YSc5Rh3Pd3 (Imm2); r²SCAN+D3(BJ) (remark: doubtful: it includes the strain energy of another functional's geometry); energy of mixing from Sc2RhPd and Y2RhPd in the Fm-3m structure 17.17 meV/atom